crystal; space group; case; theory; result
perovskite potassium nickel trifluoride; Pm-3m, cubic; -; hybrid DFT (HSE06); "narrowing of the HSE06 gap on aligning the spins 0.96 eV; HSE06 gap with parallel spins 5.24 eV"
SrCaHf2O6; Pmc21; -; DFT (r2SCAN); "density 7.31 g/cm³; energy above competing phases 10 meV/atom; cohesive energy 7.01 eV/atom"
SrCaBeZnSi2; P21/m, monoclinic; spin-restricted; DFT (r2SCAN); theoretical band gap 0.00 eV
Rb2InBr5; Cmcm, orthorhombic; -; hybrid DFT (HSE06); theoretical least direct gap 3.34 eV